{"formula": "hcp Cd(0001)", "case": "15.9 Å thick film", "experiment": "Cd (phase not stated): mean surface energy 0.67 J/m² (573 K)", "xc": "PBEsol+D3(BJ)", "remark": "doubtful: it includes the strain energy of another functional's geometry", "γ_surf [J/m2]": 0.82}
{"formula": "WMoSSe3", "sg": "P3m1", "case": "Cl substituting for Se (site 2 of 3), 1 in 12", "xc": "PBE+D3(BJ)", "remark": "doubtful", "net spin magnetic moment per cell [μ_B]": 0.131, "largest on-site spin moment [μ_B]": 0.032}
{"formula": "ZnHgIn4S8", "sg": "F-43m", "xc": "SCAN", "electron effective mass m* [m0]": 0.10}
{"formula": "zircon-type LuVO4", "sg": "I41/amd", "case": "neutral V vacancy, 36-atom cell", "xc": "r2SCAN+D3(BJ)", "net spin magnetic moment per cell [μ_B]": 5, "largest on-site spin moment [μ_B]": 1.085}
{"formula": "stishovite (SiO2)", "case": "neutral vacancy on the Si sublattice (VSi), 24-atom supercell", "xc": "r2SCAN+rVV10", "remark": "doubtful: the moment doesn't fit the electron count, so bands are partly filled on this k-mesh", "net spin magnetic moment per cell [μ_B]": 3.814, "largest on-site spin moment [μ_B]": 0.512}
{"formula": "YGa3N4", "sg": "P3m1", "xc": "GGA-PBEsol", "a-axis lattice constant [angstrom]": 3.308, "lattice constant c [angstrom]": 10.86}
{"formula": "InGa2N3", "sg": "Cm", "xc": "GGA-PBE", "m_h* (harmonic average over directions) [m0]": 0.261}
{"formula": "AgP2BiS6", "case": "freestanding sheet", "xc": "HSE", "calculated maximum gap around the Fermi energy [eV]": 3.062, "calculated highest occupied to lowest unoccupied eigenvalue gap [eV]": 3.062}
{"formula": "B2 CoAl", "sg": "Pm-3m", "case": "Ni substituting for Co, 12.5% Ni", "xc": "GGA-PBE", "remark": "doubtful", "mean density of states in a window of roughly ±0.4 eV centred on E_F [states/eV per atom]": 0.497}
{"formula": "Sn2Pt2Se3S5", "case": "sheet", "xc": "GGA-PBEsol", "remark": "doubtful", "ionisation energy [eV]": 5.68}
{"formula": "MgZn4S5", "sg": "R3m", "case": "(11-20) surface, 7.8 Å film", "xc": "GGA-PBE", "γ_surf [J/m2]": 0.41}
{"formula": "Cs3RbCl2Br2", "sg": "I4/mmm", "xc": "GGA-PBE", "maximum zone-centre vibrational frequency of the computational cell [1/cm]": 88.89, "enthalpy of mixing ΔH_mix from the P4/mmm end members Cs2ClBr and Rb2ClBr [meV atom⁻¹]": 3.068}
{"formula": "IrPdGe", "sg": "P4/nmm", "case": "neutral vacancy on the Pd sublattice (VPd), 24-atom supercell", "xc": "GGA-PBE", "max. displacement of host atoms [angstrom]": 0.224}
{"formula": "MgZn3Ge2Si2N8", "sg": "P1", "xc": "GLLB-SC", "remark": "doubtful", "m_h* (harmonic average over directions) [m0]": 0.785}
{"formula": "HfTi3O8", "sg": "C222", "case": "neutral vacancy on the Ti sublattice (VTi) (site 2 of 2), pure-element reservoirs, 36-atom supercell", "xc": "WC", "remark": "doubtful: it includes the strain energy of another functional's geometry", "E_f [eV]": 15.60}
{"formula": "tetragonal SiS2(110)", "case": "12.0 Å thick film", "xc": "HSE06@PBE", "CBM depth below vacuum [eV]": 3.94}
{"formula": "SrBiS2F", "sg": "P4/nmm", "case": "sheet, 1 layer", "xc": "r2SCAN+D3(BJ)", "cleaving energy [J/m2]": 0.58}
{"formula": "MnRh", "sg": "Pm-3m", "experiment": "MnRh (tetragonal CuAu (L1_0) type, P4/mmm): ordered moment 2.3 μB (for Mn, 77 K, neutron diffraction)", "xc": "GGA-PBE", "mean density of states in a window of roughly ±0.4 eV centred on E_F [states/eV per atom]": 0.750, "spin polarization near the Fermi level [%]": 67.74, "largest on-site spin moment [μ_B]": 3.322}
{"formula": "Mo2S2SeTe", "case": "As-on-Se substitution (AsSe) in a sheet, 25% As substitution", "xc": "GGA-PBE", "thickness excluding van der Waals radii [angstrom]": 3.440, "average distance from the dopant site to its 3 nearest neighbors [angstrom]": 2.583, "relative change in area per atom [%]": 1.105}
{"formula": "B20 MnSi(001)", "sg": "P213", "case": "4.5 Å thick film", "xc": "GGA-PBEsol", "magnetic moment [μB/atom]": 1.08}
{"formula": "β-FeB(001)", "case": "6.0 Å thick film", "xc": "GGA-PBE", "⟨d_NN⟩ [angstrom]": 1.902, "slab thickness between the outermost nuclei [angstrom]": 4.929, "min. internuclear distance [angstrom]": 1.671}
{"formula": "InAl2P2As", "sg": "Imm2", "xc": "PET-OMat-S (machine-learned potential)", "G_VRH [GPa]": 38.17, "modulus of elasticity (Hill average) [GPa]": 96.73, "VRH Poisson's ratio": 0.267, "Vickers hardness (empirical model) [GPa]": 5.764, "longitudinal wave velocity of the polycrystalline aggregate [km s⁻¹]": 5.760, "v_t (polycrystal) [km s⁻¹]": 3.248}
{"formula": "LaTe3", "sg": "Cmcm", "xc": "vdW-DF-C09", "mean density of states in a window of roughly ±0.2 eV centred on E_F [states/eV per atom]": 0.271}
{"formula": "NbMoS4", "sg": "P-6m2", "case": "Ti substituting for Nb, 1 in 4", "xc": "PET-OMat-S (machine-learned potential)", "remark": "doubtful: it includes the strain energy of another functional's geometry", "ΔE_sub [eV]": -0.25}